Computed values

crystal	symmetry	method	remark	formation enthalpy [eV per atom]
NSSc2	#194	DFT-HSE06	doubtful: it includes the strain energy of another functional's geometry	-2.04